Calculated properties

Q: What does HSE06 give for L10 IrV in #123?
A: The average DOS within approximately ±0.2 eV of the Fermi level is 0.787 states/eV per atom and the average band velocity magnitude at EF is 5.714 10⁵ m/s.

Q: What does PBEsol give for Cd6SSe5 in #157?
A: The G_Hill is 15.24 GPa, the E_VRH is 41.78 GPa, the single-crystal elastic constant C11 is 75.13 GPa, the single-crystal elastic constant C12 is 45.94 GPa, the single-crystal elastic constant C13 is 39.02 GPa and the single-crystal elastic constant C33 is 84.58 GPa.

Task: estimate the LDA result for Pd substituting for Pt in Zr2PtNi2 in P4/mbm (1 in 6) (remark: doubtful: it includes the strain energy of another functional's geometry).
Answer: substitution energy 0.71 eV

Q: What does HISS give for Ag4Mg6Y in #187?
A: The average DOS within approximately ±0.4 eV of the Fermi level is 0.355 states/eV per atom.